First-principles data

an O vacancy with added H near the interface of amorphous Al2O3 on amorphous InGaZn4O7, 6.4 Å into the amorphous InGaZn4O7 from interface 1; r²SCAN (remark: one site in one model; the passivant doesn't stay bonded at the defect; includes a wider rearrangement of the stack; not checked against measurements); hydrogen binding energy with respect to interstitial H 6.9 Å into amorphous InGaZn$_{4}$O$_{7}$ (positive = bound), Fermi level at the conduction-band minimum of amorphous InGaZn$_{4}$O$_{7}$ 0.12 eV